magnesium fluoride (101) [P4<sub>2</sub>/mnm] on top of barium peroxide (110) [I4/mmm] | r2SCAN+rVV10 | separation work: 0.696 J/m2 | shortest interfacial contact distance: 2.07 Å | interface dipole potential step ΔV: 1.71 eV
gallium phosphide (100) [F-43m] on top of strontium molybdate (001) [I4<sub>1</sub>/a] | r2SCAN+rVV10 | separation work: 0.867 J/m2 | shortest interfacial contact distance: 2.07 Å | interface dipole potential step ΔV: 1.31 eV
indium(101) [I4/mmm] on top of holmium arsenide (100) [Fm-3m], coincidence cell 2 | r2SCAN+rVV10 | separation work: 0.876 J/m2 | shortest interfacial contact distance: 2.82 Å | work function difference (In minus HoAs): -0.0960 eV
NaHoS<sub>2</sub>(10-14) [R-3m] on top of barium oxide (100) [Fm-3m] | r2SCAN+rVV10 | separation work: 1.17 J/m2 | shortest interfacial contact distance: 2.21 Å | interface dipole potential step ΔV: 3.00 eV